compound; space group; system; experimental value; theory; remark; result
Pd8InB; P-3m1, No. 164; (10-10) face; -; PBEsol; -; surface energy 1.72 J/m2
TaO(AsO4); Pnma; -; -; r²SCAN; -; formation energy -2.22 eV/atom
Be3GePN5; C2, No. 5; -; -; r²SCAN; -; "shear modulus 175 GPa; Young's modulus 417 GPa"
NaRhS2; R-3m; -; -; r²SCAN; -; bulk modulus 74 GPa
La3CuO; Cmcm, No. 63; -; -; r²SCAN; the magnetic order is undecided; "largest atomic moment 0.06 μB; magnetisation 0.06 T; size of the spin polarisation at Fermi level 3 %"
Mn3B4; Immm, No. 71; -; ordered moment = 0.44 μB (powder, for Mn, Mn at 4(g) site, neutron diffraction); r²SCAN; -; "largest atomic moment 2.47 μB; magnetisation 1.44 T; size of the spin polarisation at Fermi level 17 %; lead of parallel spins over the best other order 35 meV per magnetic atom"
ScNiB3; R-3m, No. 166; -; -; r²SCAN; -; volume 9.3 Å³/atom
Ti4TaC5; I4/m; (001) surface; -; r²SCAN; -; surface energy 1.71 J/m2
MgNbO3; P-1, No. 2; no spin; -; r²SCAN; -; formation energy -2.86 eV/atom
Pt3Al2Si4; P-3m1; -; -; r²SCAN; -; formation energy -0.67 eV/atom
W8Fe2Al; P4/nmm, No. 129; -; -; r²SCAN; -; "surface energy of the lowest termination of the easiest face 1.71 J/m²; work function of the lowest termination of the easiest face 3.77 eV; share of Al in the easiest face as seen from above 80 %"
Fe3Pd; Fm-3m; -; -; r²SCAN; -; "shear modulus 68 GPa; Young's modulus 180 GPa"
KLa4Te5; R-3m, No. 166; (10-17) face; -; r2SCAN+rVV10; -; surface energy 0.59 J/m2
TlHfO(AsO4); P41; -; -; r²SCAN; -; bulk modulus 66 GPa
TaNi; R-3m, No. 166; (01-12) face; -; r²SCAN; -; surface energy 2.81 J/m2
Pt8PTe7; R3m; -; -; r²SCAN; -; "density 11.03 g/cm³; energy above competing phases 45 meV/atom; cohesive energy 4.42 eV/atom; states at Fermi level 0.45 per eV per atom"
Mg2Pt3O8; R-3m, No. 166; -; -; HSE06; -; computed least direct gap 3.57 eV
CrSi2N4; R3m, No. 160; (11-20) face; -; r²SCAN; -; surface energy 2.95 J/m2
Na2Se2; P6_3/mmc, No. 194; -; -; r2SCAN+rVV10; -; volume 24.6 Å³/atom
SrCe6O12; R-3, No. 148; -; -; r²SCAN; -; "shear modulus 54 GPa; Young's modulus 144 GPa"
Mg7Sn8GeF48; R-3, No. 148; start: r²SCAN; -; GW (G0W0@r2SCAN); -; computed band gap 6.90 eV
TlIn7Te8Se4; P1, No. 1; -; -; r²SCAN; -; "density 5.51 g/cm³; energy above competing phases 44 meV/atom; cohesive energy 2.84 eV/atom"
GaSiTe; P-3m1, No. 164; -; -; HSE06; -; "computed least direct gap 1.39 eV; computed band gap with spin-orbit coupling 1.02 eV"
MgTiO2; R-3m, No. 166; -; -; HSE06; -; computed band gap 1.57 eV